{"compound": "Mg5TaPt6", "space_group": "No. 65", "method": "DFT-r2SCAN", "hyperbolic bandwidth [eV]": 0.00, "⟨ε2^inter⟩ (800–2500 nm)": 31}
{"compound": "La4Sn5Ge2", "space_group": "No. 10", "method": "DFT-r2SCAN", "hyperbolic bandwidth [eV]": 0.00, "⟨ε2^inter⟩ (800–2500 nm)": 44}
{"compound": "ReBe2", "space_group": "No. 194", "method": "DFT-r2SCAN", "hyperbolic bandwidth [eV]": 0.00, "⟨ε2^inter⟩ (800–2500 nm)": 38}
{"compound": "Sc", "space_group": "P63/mmc", "method": "DFT-r2SCAN", "hyperbolic bandwidth [eV]": 0.00, "⟨ε2^inter⟩ (800–2500 nm)": 31}
{"compound": "Th6TcPb2", "space_group": "No. 189", "method": "DFT-r2SCAN", "hyperbolic bandwidth [eV]": 0.00, "⟨ε2^inter⟩ (800–2500 nm)": 68}
{"compound": "Zr2PdAu", "space_group": "No. 123", "method": "DFT-r2SCAN", "hyperbolic bandwidth [eV]": 0.00, "⟨ε2^inter⟩ (800–2500 nm)": 35}
{"compound": "Zr2S3", "space_group": "No. 148", "method": "DFT-r2SCAN", "hyperbolic bandwidth [eV]": 0.00, "⟨ε2^inter⟩ (800–2500 nm)": 18}
{"compound": "ScCo6Si6", "space_group": "No. 191", "method": "DFT-r2SCAN", "hyperbolic bandwidth [eV]": 0.31, "⟨ε2^inter⟩ (800–2500 nm)": 29}
{"compound": "In3Sn2", "space_group": "No. 166", "method": "DFT-r2SCAN", "hyperbolic bandwidth [eV]": 0.00, "⟨ε2^inter⟩ (800–2500 nm)": 64}
{"compound": "Ca2NiAu", "space_group": "No. 38", "method": "DFT-r2SCAN", "hyperbolic bandwidth [eV]": 0.00, "⟨ε2^inter⟩ (800–2500 nm)": 24}
{"compound": "CaRhPd2In4", "space_group": "No. 166", "method": "DFT-r2SCAN", "hyperbolic bandwidth [eV]": 0.00, "⟨ε2^inter⟩ (800–2500 nm)": 29}
{"compound": "Ba2Au3In", "space_group": "No. 69", "method": "DFT-r2SCAN", "hyperbolic bandwidth [eV]": 0.00, "⟨ε2^inter⟩ (800–2500 nm)": 25}
{"compound": "YGaAl4", "space_group": "No. 71", "method": "DFT-r2SCAN", "hyperbolic bandwidth [eV]": 0.00, "⟨ε2^inter⟩ (800–2500 nm)": 62}
{"compound": "Ni5AlP", "space_group": "No. 123", "method": "DFT-r2SCAN", "hyperbolic bandwidth [eV]": 0.00, "⟨ε2^inter⟩ (800–2500 nm)": 50}
{"compound": "Y8SbTe4Se3", "space_group": "No. 166", "method": "r2SCAN+rVV10", "hyperbolic bandwidth [eV]": 0.31, "⟨ε2^inter⟩ (800–2500 nm)": 17}
{"compound": "Zr3Ta", "space_group": "No. 59", "method": "DFT-r2SCAN", "hyperbolic bandwidth [eV]": 0.00, "⟨ε2^inter⟩ (800–2500 nm)": 55}
{"compound": "Sr4PdAg2", "space_group": "C2/m", "method": "DFT-r2SCAN", "hyperbolic bandwidth [eV]": 0.00, "⟨ε2^inter⟩ (800–2500 nm)": 30}
{"compound": "Sc4PdCu2Ag", "space_group": "No. 166", "method": "DFT-r2SCAN", "hyperbolic bandwidth [eV]": 0.00, "⟨ε2^inter⟩ (800–2500 nm)": 16}
{"compound": "Sc2AgAu", "space_group": "P4/mmm", "method": "DFT-r2SCAN", "hyperbolic bandwidth [eV]": 0.00, "⟨ε2^inter⟩ (800–2500 nm)": 16}
{"compound": "Ni4RuGa5", "space_group": "P4/mmm", "method": "DFT-r2SCAN", "hyperbolic bandwidth [eV]": 0.00, "⟨ε2^inter⟩ (800–2500 nm)": 28}
{"compound": "Pd2Zn13", "space_group": "No. 12", "method": "DFT-r2SCAN", "hyperbolic bandwidth [eV]": 0.00, "⟨ε2^inter⟩ (800–2500 nm)": 55}
{"compound": "Mg3Pt4In4", "space_group": "No. 71", "method": "DFT-r2SCAN", "hyperbolic bandwidth [eV]": 0.00, "⟨ε2^inter⟩ (800–2500 nm)": 55}
{"compound": "Ba2Ni3Ga5", "space_group": "Ibam", "method": "DFT-r2SCAN", "hyperbolic bandwidth [eV]": 0.00, "⟨ε2^inter⟩ (800–2500 nm)": 38}
{"compound": "V5Mo2Al", "space_group": "No. 139", "method": "DFT-r2SCAN", "hyperbolic bandwidth [eV]": 0.00, "⟨ε2^inter⟩ (800–2500 nm)": 56}
{"compound": "LaPd2Al3", "space_group": "No. 63", "method": "DFT-r2SCAN", "hyperbolic bandwidth [eV]": 0.00, "⟨ε2^inter⟩ (800–2500 nm)": 32}
{"compound": "Ca2NiCuGa", "space_group": "No. 44", "method": "DFT-r2SCAN", "hyperbolic bandwidth [eV]": 0.00, "⟨ε2^inter⟩ (800–2500 nm)": 30}
{"compound": "Hf9TiIn2", "space_group": "No. 123", "method": "DFT-r2SCAN", "hyperbolic bandwidth [eV]": 0.00, "⟨ε2^inter⟩ (800–2500 nm)": 54}
{"compound": "SrTiNi2", "space_group": "P4/mmm", "method": "DFT-r2SCAN", "hyperbolic bandwidth [eV]": 0.00, "⟨ε2^inter⟩ (800–2500 nm)": 37}
{"compound": "CoPd2Al3", "space_group": "No. 123", "method": "DFT-r2SCAN", "hyperbolic bandwidth [eV]": 0.00, "⟨ε2^inter⟩ (800–2500 nm)": 27}
{"compound": "V2W2Mo5", "space_group": "No. 2", "method": "DFT-r2SCAN", "hyperbolic bandwidth [eV]": 0.00, "⟨ε2^inter⟩ (800–2500 nm)": 38}
{"compound": "La2ScPd3Ga4", "space_group": "No. 115", "method": "DFT-r2SCAN", "hyperbolic bandwidth [eV]": 0.00, "⟨ε2^inter⟩ (800–2500 nm)": 41}
{"compound": "La2Mg4RuCu", "space_group": "No. 38", "method": "DFT-r2SCAN", "hyperbolic bandwidth [eV]": 0.00, "⟨ε2^inter⟩ (800–2500 nm)": 38}